DFT results

Task: estimate the r2SCAN result for monoclinic AgAl₂CuS₄ (Pc).
Answer: ΔE_f -0.92 eV atom⁻¹

Task: estimate the r2SCAN result for triclinic Ag₁₂Au₄SeTe₇ (P1).
Answer: volume per atom 23.5 A^3/atom

Task: estimate the RPBE against the same structure relaxed again result for tetragonal OSZr (compare: structure).
Answer: RPBE energy relative to the lower-energy structure reported for its trial 67 meV/atom

Task: estimate the r2SCAN result for tetragonal AgCSc (I4/mmm).
Answer: volume per atom 16.8 A^3/atom

Q: What does r²SCAN+U give for rhombohedral AlCrLi₂NiO₅ (R3m)?
A: The ρ_calc is 4.44 g/cm3 and the energy relative to competing phases is 66 meV/atom.

Task: estimate the r2SCAN result for orthorhombic Ba₂O₆PtSi (Fddd).
Answer: theoretical electronic band gap 2.21 eV

Task: estimate the r²SCAN+rVV10 result for Zr2As2Te (P2/m) (no spin).
Answer: ρ_calc 6.19 g/cm3, cohesive energy (E_coh) 5.19 eV atom⁻¹ and D(E_F) 0.243 per eV per atom

Q: What does r²SCAN+rVV10 give for triclinic GeS₇Sb₂ (P1)?
A: The ΔE_f is -0.24 eV atom⁻¹.

Q: What does r2SCAN give for monoclinic CaCl₆Gd₂KLaO₅Y₂ (Cm)?
A: The maximum on-site magnetic moment is 6.87 Bohr magnetons, the volume magnetization μ_0M is 0.00 T and the energy gain of the FM state over the most stable alternative spin configuration is -33 meV per magnetic atom.

Task: estimate the r²SCAN+U result for triclinic FeGaNiO₅Zn (P1̄).
Answer: ΔE_f -1.66 eV atom⁻¹

Task: estimate the r2SCAN result for monoclinic Lu₃O₄ (C2/c).
Answer: ΔE_f -3.62 eV atom⁻¹

Q: What does r²SCAN+rVV10 give for the monoclinic AgCsMoS₄(010) surface (P2)?
A: The γ_surf is 0.20 J/m^2.